Computed values

At the HSE12 level, a (100) slab of Ti6CN2O3 [C2/m] (d_slab = 6.4 Å) (remark: doubtful: it includes the strain energy of another functional's geometry) shows a surface energy of 1.47 J/m².

According to r2SCAN+rVV10, Ge substituting for Al (next to 3 P and 1 Sb) in Al5PAsSb3 [R3m] (1 in 20) has a substitution energy of 1.68 eV.

At the HISS level, the point defect V_{Ti}^0 (site 3 of 3) in Ti3HfMg2O10 [Cm] (supercell size: 48 atoms) shows a calculated widest gap near the Fermi level of 3.143 eV, a calculated gap between filled and empty levels of 3.143 eV, a net spin moment of the cell of 0.000 μB and a largest spin moment on one atom of 0.817 μB.

At the optB88-vdW level, the point defect Pb_{Mo} in D019 Ir3Mo (substituted fraction x = 1/6) shows a density of states within about 0.4 eV of the Fermi level of 0.581 states/eV per atom.

According to HSE06, Y2Se2Te [Immm] has a lattice constant a of 4.235 Å, a lattice constant b of 5.638 Å, a lattice constant c of 13.46 Å, a density of 4.788 g/cm³, a mean distance to the nearest neighbour of 2.890 Å and a mean distance from Se to its 4 nearest neighbours of 2.846 Å.

According to HSE06+D3, HfPt3S8 [C2/m] has a lattice constant a of 11.51 Å, a lattice constant b of 7.012 Å, a lattice constant c of 8.354 Å, a density of 6.929 g/cm³, a mean distance to the nearest neighbour of 2.392 Å and a β of the conventional cell of 133.5 °.

At the PET-OMat-S (machine-learned potential) level, ZrAu2Al [P63/mmc] shows a volume of 18.8 Å³ per atom.

According to PBEsol, the (001) surface of ScTe2 [Immm] (13.5 Å film) has a mean distance to the nearest neighbour of 2.954 Å, a distance between the film's outermost nuclei of 12.42 Å and a shortest distance between two atoms of 2.860 Å.

According to r2SCAN, the point defect Zn_{Pd} (site 1 of 7) in Au3Pd13 [Amm2] (substituted fraction x = 1/26) has a density of states within about 0.4 eV of the Fermi level of 1.316 states/eV per atom.

At the HSE06 level, a (11-20) slab of Al2In3P4Sb [R3m] (d_slab = 4.1 Å) shows a calculated band gap of 2.50 eV.

At the SevenNet-l3i5 (machine-learned potential) level, the point defect V_{Cd}^0 (site 2 of 3) in Hg3Cd3S5Te [P3m1] (36 atoms per supercell, pure elements as reference) shows a formation energy of 2.86 eV.

According to HSE06, the (11-20) surface of RhCo2Ni [P3m1] (7.7 Å film) has a magnetic moment of 1.36 μB per atom.

According to optPBE-vdW, the point defect Mn_{Mo}^0 in MnMoNbTa [F-43m] (32 atoms per supercell, pure elements as reference) has a formation energy of -0.20 eV.

At the vdW-DF2 level, the point defect Co_{i}^0 in Ga3Co2Sr [Cmcm] (supercell size: 24 atoms) shows a density of states within about 0.4 eV of the Fermi level of 0.770 states/eV per atom, a spin polarisation near the Fermi level of -13.72 %, a net spin moment of the cell of 2.265 μB and a largest spin moment on one atom of 1.242 μB.

At the r2SCAN level, the point defect Te_{S} (site 4 of 4) in ZnHg2S2Se [Cm] (substituted fraction x = 1/12) shows a calculated widest gap near the Fermi level of 0.227 eV and a calculated gap between filled and empty levels of 0.227 eV.

According to r2SCAN, the point defect S_{O} (site 5 of 8) in Zn6CdMgO8 [Pm] (substituted fraction x = 1/16) has a lattice constant a of 5.735 Å, a lattice constant b of 3.316 Å, a lattice constant c of 10.69 Å, a mean distance from the doped site to its 4 nearest neighbours of 2.300 Å and a change in volume per atom of 3.293 %.

At the r2SCAN level, Fe substituting for Ru in MnRuNiAl [F-43m] (1 in 8) shows a substitution energy of 0.88 eV.

According to SOGGA, Ni substituting for Ag in AgAlTe2 [I-42d] (1 in 8) has a net spin moment of the cell of 1.001 μB and a largest spin moment on one atom of 0.600 μB.

According to PBEsol, ZnCd4S4Te [Imm2] has a volume of 25.2 Å³ per atom.

At the r2SCAN+D3(BJ) level, Sn2WMo2S10 [Cm] shows a volume of 20.0 Å³ per atom.

At the r2SCAN level, Ir4Sb4SeS3 [R3] shows a hole mass (harmonic mean over directions) of 0.475 m_e and an energy of mixing from IrSbSe and IrSbS in the P213 structure of 8.743 meV/atom.

At the r2SCAN level, the point defect Mn_{Si} in ZnSiO3 [Ibam] (substituted fraction x = 1/8) (remark: doubtful: it includes the strain energy of another functional's geometry) shows a substitution energy of 4.66 eV.

According to PBEsol, the point defect V_{Ba}^0 in RuLaBa2O6 [P-1] (supercell size: 30 atoms) (remark: not the ground state; doubtful) has a net spin moment of the cell of 3.013 μB and a largest spin moment on one atom of 1.290 μB.

At the HSE06 level, a neutral Se vacancy in La2PtSe [P63/mmc] (32-atom cell) shows a density of states within about 0.4 eV of the Fermi level of 0.556 states/eV per atom.

At the r2SCAN level, a (100) slab of Zr4N3 [I4/mmm] (d_slab = 11.4 Å) shows a surface energy of 1.59 J/m².

At the BEEF-vdW level, a 2D sheet of Sb3Se4 [C2/m] (layer number N = 1) shows a work function of 4.87 eV.

According to r2SCAN, the (110) surface of BNbO4 [F-43m] (8.1 Å film) has a surface energy of 2.19 J/m².

At the HSE06 level, the point defect Cu_{W}^0 in CuPtW [P4/nmm] (54 atoms per supercell, pure elements as reference) (remark: doubtful: it includes the strain energy of another functional's geometry) shows a formation energy of 1.35 eV.

According to vdW-DF-cx, the point defect In_{Hf} (13-fold site) in Hf5Te4 [I4/m] (substituted fraction x = 1/15) (remark: doubtful: it includes the strain energy of another functional's geometry) has a substitution energy of 1.70 eV.

According to HLE17, GdSbO4 [P2/c] has a calculated band gap of 2.60 eV.

At the PBEsol level, the point defect Bi_{S}^0 (site 2 of 3) in Bi3AsS3 [P2_1/m] (28 atoms per supercell, pure elements as reference) shows a formation energy of 1.60 eV.

At the PBEsol level, Ge4SnSiN8 [R3m] shows a static dielectric constant of 16.7.